With r²SCAN-D4//ωB97X-D3(BJ), we obtain for the gas-phase dissociative electron attachment e⁻ + TaO2H → TaO2 + H⁻ (remark: not checked against measurements) a thermochemical threshold at 0 K of 2.26 eV.
Calculations on an O vacancy with 2 N replacing 2 neighboring O near the a-SiO2/a-InGaZnO4 interface (model 2) (0.4 Å into the a-SiO2 from interface 1) with DFT-HSE06 (remark: one site in one model) yield a total spin magnetization in charge state -1 of 1 μ_B and a Hirshfeld spin on the main spin-bearing atom, In, q = -1 of 0.30 μ_B.
Calculations on a single Rh adatom on Rh(100) with RPBE (remark: the same calculation in r2SCAN+rVV10 missed its lab check on metal adatoms) yield an adsorption energy relative to the free atom (negative = bound) of -4.318 eV.
With rev-vdW-DF2//r²SCAN+rVV10, we obtain for the etch step *Hf + *OH + HCl(g) → *Hf-Cl + H2O(g) (HCl turning OH into H2O) on hydroxylated monoclinic HfO2(-111), with 2.3 terminal OH and 2.3 bridging OH per nm² (1.31 nm² cell) (remark: not checked against measurements; a barrierless path may exist; a lower path may exist) an Ea from the adsorbed state of 0.05 eV and a relative energy of the transition state, with the separated reactants as zero of -0.46 eV.
With r²SCAN with spin–orbit coupling + Boltzmann transport with a constant mean free path, we obtain for CuAu-type LiBi (relaxed using the r2SCAN functional) (remark: not checked against measurements) a transverse Lorentz-force magnetoresistance Δρ/ρ (mean over three axes, B × MFP = 100 T nm) of 0.78 %, a transverse Lorentz-force magnetoresistance Δρ/ρ (mean over three axes, B × MFP = 1000 T nm) of 29 %, a longitudinal orbital magnetoresistance Δρ/ρ at Bℓ = 100 T nm, averaged over three axes of 0.14 % and a longitudinal orbital magnetoresistance Δρ/ρ at Bℓ = 1000 T nm, averaged over three axes of 5.0 %.
Calculations on the reaction SrH2* → Sr vacancy + SrH2(g) at a top Sr atom (originally bonded to 7 F) on SrF2(111) (surface unit cell of 1.29 nm²) with RPBE//r²SCAN+rVV10 (remark: not checked against measurements) yield a ΔE_des of the etch product of 4.87 eV.
Calculations on N interstitial migration in tetragonal TiAl (P4/mmm) with r²SCAN+rVV10 on rescaled r²SCAN geometries (remark: not checked against measurements; run without spin, though r2SCAN would give the crystal moments; reaching this path from the most stable site may cost more) yield a migration energy Em within the (001) plane excluding ZPE of 2.18 eV and a migration energy Em within the (001) plane including r2SCAN ZPE of 2.16 eV.
Calculations on an O atom (bonded to 4 In at 2.12 to 2.29 Å) in amorphous In-Zn oxide (In:Zn = 5:1) (defect-free, quenched sample 1) with HSE06 on r²SCAN geometries (remark: such values missed their lab check; a learned potential made the glass) yield a C_Q (e²qQ/h) of ¹⁷O of 2.29 MHz.
Calculations on an In atom (neighbours O at 2.06, 2.06, 2.15, 2.20 and 2.26 Å; nearest metal Ga at 3.17 Å; 2.33 Å from the defect) at an O vacancy (charge +2; the missing O was bonded to 3 In; nearest metals In at 1.9 Å, In at 2.3 Å, In at 2.3 Å, Ga at 3.0 Å and Ga at 3.5 Å) in a-InGaZnO4 cooled at a rate of 3 × 10¹² K/s with DFT-r2SCAN (remark: such values missed their lab check, which had only other elements; a learned potential made the glass) yield a ¹¹⁵In NMR quadrupolar coupling parameter C_Q of 214 MHz and a η (EFG) of 0.78.
With LAK on r²SCAN geometries, we obtain for an O atom (bonded to 2 In and 2 Ga; 3.51 Å from the defect) at interstitial H (charge -1; as a hydroxyl; nearest metals In at 2.4 Å, In at 2.7 Å, In at 2.7 Å, In at 2.8 Å and In at 3.0 Å) in In-Ga-O in the amorphous phase (In:Ga at. ratio 1:2) (remark: such values missed their lab check; a learned potential made the glass; it may ionize in a larger cell; metals trap two of the electrons, and in HSE06 such forms are almost never as stable as charge +1; includes a lasting rearrangement of the glass) a C_Q (e²qQ/h) of ¹⁷O of 1.59 MHz.
Calculations on an isolated [100] nanowire with a diameter of 0.47 nm, made of cubic Au (Fm-3m) (4 atoms/cell, 300 K, I ∥ wire axis) with PBEsol on rescaled r²SCAN geometries (remark: not checked against measurements) yield a conductance in the ballistic limit of 3.00 G₀, a ballistic conductance per unit cross-sectional area of 1.40 ×10¹⁵ S/m², a ballistic conductance per unit area relative to bulk of 1.58 and a ratio of electrical conductivity to that of the bulk for a common constant relaxation time of 0.998.
Calculations on layered hexagonal phase of AlN containing magnesium at 8.33% and titanium at 8.33% of the cation sites, constrained to stay flat (wz (0001) in-plane lattice, ε∥ = -3%, 1 SQS, Al40Mg4Ti4N48) with r²SCAN+rVV10 yield an effective number of nearest neighbors of N of 3.3 and a mean N bond length of 1.780 Å.
Calculations on a Sn atom (in C6H18N3Sn; bonded to 3 N, and to Si of the surface) of the adsorbed product of the step Si-H* + Sn(NMe2)4 → Si-Sn(NMe2)3* + HNMe2 on H/Si(100)-(2×1) (1 ML, one H per dimer atom) (adsorbed at an areal density of 0.85/nm²) with PBEsol ΔSCF on r²SCAN+rVV10 geometries (remark: not checked against measurements; the product may have lower forms) yield a core-level Sn 3d5/2 binding-energy shift (relative to Sn bonded to 4 N in gaseous Sn(NMe2)4) of -1.30 eV.
With RPBE//rev-vdW-DF2, we obtain for the reaction Ru(PF3)5(g) + 5 (CH3)3CNH2(g) → Ru(s) + 5 CH3CCH(g) + 5 HCN(g) + 5 PH3(g) + 15 HF(g) (remark: this method missed its lab check, putting depositions too far uphill) an electronic reaction energy ΔEr of 30.88 eV, a Gibbs free energy of reaction at 200 °C and 1 bar partial pressure of each gas of 10.01 eV, a Gibbs free energy of reaction at 300 °C and 1 bar partial pressure of each gas of 6.28 eV and a Gibbs free energy of reaction at 400 °C and 1 bar partial pressure of each gas of 2.56 eV.
Calculations on a defect pair of substitutional B on the Si site and substitutional C on the O site in quartz (SiO2) (P3221) (charge 0, spin 1/2, about C1 symmetry, nucleus: Si with 3 O at 1.62 to 1.63 Å and 1 C at 1.85 Å, 1.85 Å from the atom with the most spin) with r²SCAN on HSE06 geometries (remark: the isotropic part lacks core polarization) yield an isotropic hyperfine constant a(²⁹Si) of 58.8 MHz and a b(²⁹Si) (A∥ = a + 2b) of -3.40 MHz.
Calculations on hydrogen interstitial defect in amorphous In-Ga-Zn oxide of metal composition In:Ga:Zn = 3:1:2 (averaged over O sites with 3 In + 1 Ga neighbours) with DFT-r2SCAN (remark: a learned potential made the glass; not checked against measurements) yield a ΔE_site relative to the average oxygen site (charge +1) of 0.16 eV.
With RPBE//rev-vdW-DF2, we obtain for beta′-CuZn (remark: not checked against measurements; has imaginary modes) a formation enthalpy at 298 K including harmonic vibrational contributions of -0.085 eV per atom.
With DFT-r2SCAN, we obtain for an O atom (bonded to 3 In at 2.09 to 2.25 Å) in In2O3 in the amorphous state (non-defective cell, melt-quench realization 1) (remark: such values missed their lab check; a learned potential made the glass) a C_Q (e²qQ/h) of ¹⁷O of 4.96 MHz and a η (EFG) of 0.83.
With harmonic transition-state theory on r²SCAN+rVV10//rev-vdW-DF2, we obtain for the reaction of adsorbed IrCl3 with adsorbed Si(CH3)3 to form adsorbed IrCl2 and SiCl(CH3)3 on Ir(111) (remark: the same calculation in rev-vdW-DF2 missed its lab check on barriers) a log10 of the forward rate constant in site⁻¹ s⁻¹ at 200 °C and unit coverages of -4.2, a log10 of the forward rate constant in site⁻¹ s⁻¹ at 300 °C and unit coverages of -1.2 and a log10 of the forward rate constant in site⁻¹ s⁻¹ at 400 °C and unit coverages of 1.0.
Calculations on a-InGaZnO (In:Ga:Zn = 2:1:1) with one O atom replaced by N (average over sites, Fermi energy at the conduction band bottom, with respect to ½N2 and ½O2) with DFT-r2SCAN (remark: a learned potential made the glass; not checked against measurements, and a related check on crystals missed; a single hole may be bound too weakly) yield a formation energy in charge state 0 of 4.67 eV.
With PBEsol on HSE06 geometries, we obtain for a vacancy of O in HfZrO4 (Pc) (polar orthorhombic phase, Hf and Zr in alternate (001) planes, charge -1, spin 1/2, on the O site with 2 Hf and 2 Zr at a mean 2.19 Å, about C1 symmetry, nucleus: Zr with 6 O at 2.10 to 2.26 Å, 3.33 Å from the atom with the most spin) (remark: hardly checked against measurements for such a metal; much of the isotropic part may be the PAW potential's error; the isotropic part is numerically unsure by about 3 MHz; the orbital term is left out, and may be large; the isotropic part lacks core polarization) an isotropic component of the ⁹¹Zr hyperfine tensor of 18.7 MHz.
Calculations on an O atom (bonded to 3 In and 1 Zn at 1.98 to 2.19 Å) in amorphous 2:2:1 indium-gallium-zinc oxide (non-defective cell, melt-quench realization 7) with r²SCAN with semicore states (remark: such values missed their lab check; a learned potential made the glass) yield a C_Q (e²qQ/h) of ¹⁷O of -2.03 MHz.
Calculations on the reaction Mo(CO)6 → Mo(CO)5* + CO* at a full inhibitor layer of 2,2,6,6-tetramethyl-3,5-heptanedione (enol) (bound by Hthd → C11H19O2* + ½ H2; 1.3 per nm²) on clean W(110) (cell footprint 1.48 nm², gas pressure set to 10 Pa) with transition-state theory on r²SCAN+rVV10 (remark: not checked against measurements; from a constrained structure, not a true saddle; its electronic state is in doubt; the rate leaves out the wait in a deeper state, so may be far too fast; the top may be a constrained point on the way into the layer; with estimated vibrations) yield an Arrhenius parameter Ea for the rate constant from the adsorbed state at 250 °C of 0.99 eV, a log10 of the first-order pre-exponential factor for reaction of the adsorbed species in s⁻¹ at 250 °C of 10.4 and a base-10 logarithm of the unimolecular rate constant from the adsorbed state in s⁻¹ at 250 °C of 0.9.
Calculations on the C self-interstitial in 4H-SiC (P63mc) (charge-state-specific ground-state geometry) with DFT-HSE06 (remark: not checked against measurements) yield a CTL (+2/+1) referenced to the valence band edge, cell volume changed hydrostatically by -1.5% of 0.965 eV, a CTL (+2/+1) referenced to the valence band edge, cell volume changed hydrostatically by +1.5% of 0.934 eV, a defect level E(+2/+1) − Ev, (001) biaxial strain of -2% of 0.910 eV, a defect level E(+2/+1) − Ev, (001) biaxial strain of +2% of 0.858 eV, an ε(+2/+1) − E_VBM for the lowest-energy orientation under [100] uniaxial stress at -1% strain of 0.866 eV and an ε(+2/+1) − E_VBM for the lowest-energy orientation under [100] uniaxial stress at +1% strain of 0.861 eV.
With HSE06 on r²SCAN geometries, we obtain for an O atom (bonded to 3 In and 1 Ga; 3.12 Å from the defect) at interstitial H (charge +1; as a hydroxyl; nearest metals In at 2.6 Å, In at 2.6 Å, In at 2.8 Å, In at 2.9 Å and In at 3.1 Å) in amorphous In-Ga-Zn oxide (In:Ga:Zn = 3:1:1) (remark: such values missed their lab check; a learned potential made the glass) a C_Q (e²qQ/h) of ¹⁷O of -3.23 MHz.
Calculations on the formation of one Al adatom and one surface-bound acac ligand from Al(acac) adsorbed on Co(0001) (acac: acetylacetonate) with harmonic transition-state theory on rev-vdW-DF2 (remark: this method missed its lab check on barriers; the barrier may be far too high, as the path may not begin at the reactant's lowest pose) yield a log10(kf/s⁻¹) at 200 °C of -5.0, a log10(kf/s⁻¹) at 300 °C of -2.2, a log10(kf/s⁻¹) at 400 °C of -0.3 and a log10 of the site-normalized backward rate constant in s⁻¹ at unit coverages, 300 °C of 10.1.
With HSE06 ΔSCF on r²SCAN+rVV10 geometries, we obtain for a surface N atom (bonded to 4 Al; 2.2 Å below the surface's top heavy atom; one of 7 alike) of AlN(0001) with a 3:4 ratio of adsorbed F to top-layer Al (remark: its lab check passed, but had no case like this; the slab has an unscreened polarization field; the slab's own field lowers the top's lines by roughly 0.55 eV against the substrate's) a N 1s core-level shift with respect to the substrate line of 0.07 eV.
With rev-vdW-DF2, we obtain for the transfer of one chlorine atom from adsorbed MoONCl3 to the Mo/N-terminated β-Mo2N(001) surface to leave adsorbed MoONCl2 a d(Mo–Cl) at the transition state for the bond being cleaved of 2.96 Å, a rigid-slab imaginary frequency at the first-order saddle point, given as a positive number of 124 cm⁻¹, a net Bader charge on the adsorbate in the activated complex of -2.54 e and a ZPE(TS) − ZPE(reactant state) of -0.01 eV.
With r²SCAN + T-matrix and Boltzmann transport, we obtain for a Si interstitial defect in α-Ge (uncharged defects, concentration 1×10^20 cm^-3) (remark: this method missed its lab check) a lattice thermal conductivity (T = 300 K, boundary mean free path Λb = 20 nm) of 6.04 W m-1 K-1, a lattice thermal conductivity (T = 300 K, boundary mean free path Λb = 100 nm) of 10.4 W m-1 K-1 and a lattice thermal conductivity (T = 300 K, boundary mean free path Λb = 1000 nm) of 15.9 W m-1 K-1.
Calculations on the ligand transfer F* + SiCl2(CH3)2 → Cl* + SiFCl(CH3)2, which hands Cl to a top Al atom (originally bonded to 2 O and 2 F) on fluorinated α-Al2O3(0001) with 10.2×10¹⁴ F/cm² (surface unit cell of 1.37 nm²) with ωB97M-V//r²SCAN+rVV10 (remark: not checked against measurements; the starting site has a lower form) yield an initial-state adsorption energy E_ads (negative values indicate binding) of -0.70 eV, an overall reaction energy, separated reactants to separated products of -0.28 eV, an energy of reaction from the isolated reactants to the adsorbed products, without desorption of -0.79 eV and an energy to desorb the gaseous product of 0.50 eV.
Calculations on the decomposition of surface-bound MoOCl4 to surface-bound MoOCl3 and Cl on Mo(110) with 3.6 coadsorbed C2H5 per nm² (1.12 nm² surface supercell) with optB88-vdW//rev-vdW-DF2 (remark: the same calculation in rev-vdW-DF2 missed its lab check on clean surfaces' barriers; the layer rearranges into a higher form than its reference, and a lower one may exist; an adsorbed state may be short-lived; it may split as it lands) yield a forward activation barrier from the adsorbed reactant of 0.06 eV.
With PBE0-D3(BJ)//ωB97X-D3(BJ), we obtain for the gas-phase dissociative electron attachment e⁻ + AlCl2(StBu) → AlCl2⁻ + StBu (remark: not checked against measurements) a thermochemical threshold at 0 K of 1.50 eV.